Cs3(P2O2F10)(PF6) (P-1, No. 2), (001) slab / r²SCAN+rVV10 / γ_surf: 0.15 J/m2
Li2BaSiS4 (I-42m) / PBEsol / shear elastic modulus: 23 GPa / modulus of elasticity: 59 GPa
Tc2GaAlSi2 (P4mm, No. 99) / r²SCAN / E_form: -0.60 eV per atom
Hf4WMoTe4 (Cmmm, No. 65) / r²SCAN+rVV10 / magnetic moment per atom: 0.00 μB/atom
Cs2(NO3)(N3) (R3m, No. 160) / r²SCAN+rVV10 / mass per unit volume: 3.06 g/cm3 / E_hull (compound itself excluded from the hull): 115 meV atom⁻¹ / E_coh: 3.92 eV per atom
inverse spinel Mg2SnO4 (Imma) / r²SCAN / magnetic moment per atom: 0.00 μB/atom
CaMgMn2O4 (Pmmn, No. 59) / r²SCAN / average volume per atom: 13.0 Å3/atom
CdTe2 (Pnnm, No. 58), temperature: 600, bands: hse06, carriers: holes, doping: 19 / perturbation theory (r²SCAN) / ε_inf specified in the AMSET settings: 12.9